First-principles data

rhombohedral FeGa (#166), Pb replacing Ga (PbGa) (site 1 of 3), substitution level 1/13 by hybrid DFT (HSE06) => density of states within about 0.4 eV of the Fermi level 0.286 states/eV per atom, spin polarisation near the Fermi level -13.20 %, net spin moment of the cell 32.43 μB, largest spin moment on one atom 2.905 μB